Computed values

compound	space group	system	method	lattice constant a [Å]	lattice constant c [Å]	density [g/cm³]	mean distance to the nearest neighbour [Å]	shortest distance from Co to its first shell of neighbours [Å]	longest distance from Co to its first shell of neighbours [Å]
HfCoNiSi3	R3m, rhombohedral	+0.5% biaxial strain in the (0001) plane	r2SCAN meta-GGA	3.881	19.95	7.281	2.348	2.331	2.538